Computed values

According to DD-PBE0 on HSE06 geometries, a B–Li defect pair (B(Al)–Li(Al)) in wurtzite AlN (charge -1, spin 1/2, about C1 symmetry, nucleus: N with 1 B at 1.67 Å and 3 Al at 1.93 to 1.94 Å, 2.5 Å from the atom with the most spin) has a ¹⁴N isotropic hyperfine coupling constant of 14.8 MHz, a nitrogen-14 anisotropic hyperfine parameter (A∥ − a)/2 of 4.81 MHz, a quadrupolar coupling constant CQ for nitrogen-14 of 1.55 MHz and a local spin population from Voronoi analysis of 0.088 electrons.